With DFT-HSE06, we obtain for the (10-10) face of hexagonal LaNi2Ga (space group P63/mmc) (14.4-Å-thick slab) a work function of 3.29 eV.

Calculations on Cl substituting for B in SrPt2B (space group P3212) (1 in 9) with mTASK yield a density of states within about 0.4 eV of the Fermi level of 0.270 states/eV per atom.

Calculations on chlorine-site fluorine (F_{Cl}) in a sheet of CdClI (1/12 substitution) with DFT (LDA) yield a substitution energy of -1.39 eV.

Calculations on the (11-20) face of rhombohedral IrRh2Pt (space group R-3m) (8.1-Å-thick slab) with MS0 yield a work function of 4.84 eV.

With MACE-MPA-0 (machine-learned potential), we obtain for tellurium-site bismuth (Bi_{Te}) (next to 1 Cd, 1 Hg and 2 Mg) in orthorhombic Mg2CdHgTe4 (space group Amm2) (1/16 substitution) a substitution energy of 1.60 eV.

With DFT-r2SCAN, we obtain for silicon-site gold (Au_{Si}) in monoclinic Pt3Si (1/8 substitution) a density of states within about 0.4 eV of the Fermi level of 0.451 states/eV per atom.

Calculations on a neutral zirconium-on-bromine antisite (Zr_{Br}) in hexagonal ordered ZrBr1.5Cl1.5 (space group P-62m) (24-atom supercell, elemental reference states) with rVV10 yield a defect formation energy of 4.98 eV.

With DFT-PBEsol, we obtain for the (100) face of tetragonal Rh2ZnIn2 (space group P4/mbm) (13.0-Å-thick slab) a work function of 4.34 eV.

With DFT-PBEsol, we obtain for the (010) surface of PtGeSb (space group P21/c) (9.7 Å film) a density of states within about 0.2 eV of the Fermi level of 0.473 states/eV per atom.

With PET-OMAD-S (machine-learned potential), we obtain for the (100) face of tetragonal Nb4N5 (space group I4/m) (10.2-Å-thick slab) a surface energy of 1.87 J/m².

With PET-OMat-S (machine-learned potential), we obtain for orthorhombic CoNiSi (space group Pnma) an energy of formation of -0.49 eV per atom.

Calculations on the (100) face of orthorhombic KCuO2 (space group Cmcm) (11.2-Å-thick slab) with HSEsol yield a theoretical smallest direct gap of 2.648 eV.